Within HSE06 hybrid DFT, an Ga3-coordinated O that takes the place of an N dangling-bond atom near the interface of SiO2 deposited on polar-face GaN (d = 1.1 Å into GaN, interface 2: N-polar GaN(000-1)/SiO2) (remark: one site in one model; not checked against measurements) is found to have a passivation reaction energy (exothermic negative), exchanging atoms with O2 and N2 gas molecules, Fermi level at mid-gap of GaN of -4.38 eV.